TiMnPtAl(110) slab (F-43m), 4.2 Å film by r2SCAN meta-GGA (remark: doubtful) => magnetic moment per atom 0.62 μB/atom
Sr2RuCuO6 (R3) by PBEsol+SOC => magnetic moment per atom 0.10 μB/atom
CsCrTe2 (C2/m) by r2SCAN+rVV10 => magnetic moment per atom 0.75 μB/atom
Gd2CuO4 (I4/mmm) by HSE06 hybrid DFT => magnetic moment per atom 2.00 μB/atom
Pt2Ni(001) slab (I41/amd), 11.4 Å film by r2SCAN+rVV10 => magnetic moment per atom 0.56 μB/atom
CaMnSb2(100) slab (P4/nmm), 4.3 Å film by DFT (PBEsol) (remark: not the ground state) => magnetic moment per atom 0.90 μB/atom
FeNi2Pt4 (Immm) by MS-PBEl => magnetic moment per atom 0.89 μB/atom
V2O3 (R-3) by vdW-DF => magnetic moment per atom 0.24 μB/atom
Cr2CoGe (F-43m) by MS-PBEl (remark: doubtful) => magnetic moment per atom 0.25 μB/atom
NdNi2GeSb (P4/nmm) by DFT (PBEsol) => magnetic moment per atom 0.67 μB/atom
NaCl-type PuSb(110) slab, 10.9 Å film by PBEsol+SOC => magnetic moment per atom 2.37 μB/atom
MnFeNiGa(110) slab (F-43m), 4.0 Å film by HISS => magnetic moment per atom 2.00 μB/atom
Co3Ni5 (Cmmm) by mTASK => magnetic moment per atom 1.22 μB/atom
MnO2, (001) film, about 10 Å thick, with Se for the outermost O by HSEsol => magnetic moment per atom 1.03 μB/atom
Tb2O3 (P-3m1) by r2SCAN meta-GGA => magnetic moment per atom 2.40 μB/atom
Ir2InO6(11-20) slab (P-31m), 5.1 Å film by HISS => magnetic moment per atom 0.33 μB/atom
Co2Au10InSn3 (Cm) by DFT (PBEsol) => magnetic moment per atom 0.15 μB/atom
CeCuAl (P-62m) by rev-vdW-DF2 => magnetic moment per atom 0.18 μB/atom
WNiIrCo (Ama2) by HSE06 hybrid DFT => magnetic moment per atom 0.49 μB/atom
CrRh5(010) slab (Cmmm), 5.6 Å film by r2SCAN meta-GGA (remark: doubtful) => magnetic moment per atom 0.19 μB/atom
MnFe2Ni (I4/mmm) by r2SCAN meta-GGA => magnetic moment per atom 2.30 μB/atom
MoCr(010) slab (Cmmm), 6.4 Å film by TASK (remark: doubtful) => magnetic moment per atom 0.42 μB/atom
ScNi5 (P6/mmm) by DFT (PBEsol) => magnetic moment per atom 0.22 μB/atom
Ru3Co2Cu(010) slab (Amm2), 7.9 Å film by DFT (PBEsol) => magnetic moment per atom 0.59 μB/atom